* the aqueous equilibrium [Cd(HO2)2(H2O)4] + HO2⁻ ⇌ [Cd(HO2)3(H2O)2]⁻ + 2 H2O, ligand, in any protonation state: peroxide: ωB97M-V/SMD//B3LYP-D4 with no outer waters (remark: this method missed its lab check; the method's mean absolute error on like measurements is 8.1 log units) log10 of the binding constant at 25 °C 6.7, standard Gibbs energy of reaction at 25 °C -38.3 kJ/mol
* fluorinated monoclinic HfO2(-111), with 18.3 F per nm², surface F atom (bonded to Hf; 0.5 Å below the adsorbate-free surface's top heavy atom) beside intact adsorbed iPrOH, coverage 0.76 per nm²: HSE06 ΔSCF on r2SCAN+rVV10 geometries (remark: its lab check passed, but had no case like this; the surface is metastable, as it has a lower form; a bond of the surface opens) core-level F 1s binding energy (from the vacuum level of the adsorbate-free surface, calibrated to one measured line) 691.16 eV
* the gas-phase dissociation Hf(OMe)4(CO) → Hf(OMe)3(CO) + OCH3: r2SCAN-D4//ωB97X-D3(BJ) (remark: not checked against measurements) bond dissociation energy at 0 K 4.03 eV
* HfO2 on GaN(0001), mean line of the regular N atoms inside the GaN in a stack: r2SCAN ΔSCF on HSE06 geometries (remark: one small model of the interface) core-level N 1s binding energy (from the valence band maximum of GaN, calibrated to one measured line) 395.72 eV
* reaction Al(N(CH3)2)2(iPr-amd)* → Al(N(CH3)2)(iPr-amd)* + N(CH3)2* on Al/Co-terminated CoAl(110), iPr-amd: N,N'-diisopropylacetamidinate: r2SCAN+rVV10//rev-vdW-DF2 (remark: this method puts whole depositions too far uphill; the slab's lower magnetic state isn't used) reaction energy (each species adsorbed separately) -1.07 eV
* the reaction MoCp2* → Mo(Cp)* + (Cp)* on Si-terminated Mo3Si(110): rev-vdW-DF2 Mo-C distance in the transition state (breaking bond) 2.75 Å, magnitude of the transition state's imaginary frequency (rigid slab) 48 cm-1, net Bader charge on the adsorbate in the transition state -0.13 e, zero-point correction to the forward barrier 0.03 eV
* NH3* + Cl* → NH2* + HCl* on Si-terminated CoSi2(111): rev-vdW-DF2 (remark: this method missed its lab check; a lower minimum lies just before the saddle) activation barrier from the separately adsorbed reactants 1.08 eV
* m-ZrO2(-111) hydroxylated with 4.5 bridging OH nm⁻², inhibitor layer of trimethoxy(propyl)silane (bound by Si(nPr)(OMe)3 + H* → SiC5H13O2* + CH4O), simulation cell cross-section 1.33 nm²: optB88-vdW//r2SCAN+rVV10 (remark: r2SCAN+rVV10 missed its lab check on layers' densities and losses; sensitive to the site) reaction energy per added molecule (from 0 to 0.8 per nm²) -1.65 eV, reaction energy per added molecule (from 0.8 to 1.5 per nm²) -1.76 eV, reaction energy per added molecule (from 1.5 to 2.3 per nm²) -1.91 eV, reaction energy per added molecule (from 2.3 to 3 per nm²) 0.45 eV
* fcc Ir(001)/Ir(001) interface with 6.8 × 10¹⁴ C atoms/cm² between the two sides, stack order bottom → top, close-packed rows ∥: RPBE (remark: the same calculation in r2SCAN missed its lab check; an idealized interface) work of separation (at the weakest cut) 3.52 J/m²
* wurtzite zinc oxide in No. 186, Li dopant on a Zn site, charge state -1, free-carrier scattering neglected, defect concentration 1 × 10²⁰ cm⁻³: r2SCAN + T-matrix and Boltzmann transport (remark: this method missed its lab check on dopants that give free carriers; the longest shear waves are probably too slow) mean phonon-defect scattering rate from the mass change alone (0.5 THz) 0.0095 ns⁻¹, mean phonon-defect scattering rate from the mass change alone (1 THz) 0.13 ns⁻¹
* H-transfer step from adsorbed CH3CH to the Mo(321) surface, CH3CH* → CH3C* + H*: optB88-vdW//rev-vdW-DF2 (remark: not checked against measurements) reaction energy (each species adsorbed separately) -0.78 eV
* surface decomposition of CH3O* to CH3* + O* on the Al termination of θ-CuAl2(001): harmonic transition-state theory on RPBE//rev-vdW-DF2 log10 of the forward rate constant in s⁻¹ (200 °C) 3.8, log10 of the forward rate constant in s⁻¹ (300 °C) 5.6, log10 of the forward rate constant in s⁻¹ (400 °C) 6.8, log10 of the backward rate constant in s⁻¹ (300 °C, per site at unit coverages) -8.7
* amorphous ternary oxide containing gallium and zinc in a mole ratio of 1 to 2, O atom (bonded to 1 Ga and 3 Zn; 2.93 Å from the defect) at interstitial H (charge -1; as a hydroxyl; nearest metals Zn at 2.4 Å, Ga at 2.5 Å, Zn at 2.5 Å, Zn at 2.5 Å and Ga at 3.0 Å): LAK on r2SCAN geometries (remark: such values missed their lab check; a learned potential made the glass; metals trap two of the electrons, and in HSE06 such forms are almost never as stable as charge +1) quadrupole coupling C_Q of ¹⁷O 2.12 MHz
* O vacancy with added 2 H near the interface of Al2O3 on Si(001), 0.2 Å into the amorphous Al2O3 from interface 1, the upper (001) face of Si against Al2O3: r2SCAN meta-GGA (remark: one site in one model; not checked against measurements) binding energy (positive if bound) relative to 2 separate atoms of interstitial H 6.4 Å into the amorphous Al2O3 (Fermi level at the VBM of Si) 0.25 eV, binding energy (positive if bound) relative to 2 separate atoms of interstitial H 6.4 Å into the amorphous Al2O3 (Fermi level at mid-gap of Si) 1.01 eV, binding energy (positive if bound) relative to 2 separate atoms of interstitial H 6.4 Å into the amorphous Al2O3 (Fermi level at the CBM of Si) 1.38 eV
* Cd-doped tetragonal (P42/nmc) ZrO2 with Cd on 3.12% of cation sites and compensating vacancies on 1.56% of O sites, relaxed lattice parameters and positions (zero stress), one Zr31CdO63 SQS, no configurational averaging: DFT (PBEsol) (remark: the same calculation in r2SCAN+rVV10 missed its lab check) mean static permittivity (at fixed strain) 50.2, lowest principal static permittivity (at fixed strain) 20.8, middle principal static permittivity (at fixed strain) 63.9, highest principal static permittivity (at fixed strain) 65.9
* the reaction SiF* + H* → HF* + Si* on Si-terminated Mo5Si3(110): harmonic transition-state theory on rev-vdW-DF2 (remark: this method missed its lab check on barriers) log10 of the forward rate constant in s⁻¹ (200 °C, per site at unit coverages) -12.3, log10 of the forward rate constant in s⁻¹ (300 °C, per site at unit coverages) -7.8, log10 of the forward rate constant in s⁻¹ (400 °C, per site at unit coverages) -4.7, log10 of the backward rate constant in s⁻¹ (300 °C, per site at unit coverages) 8.3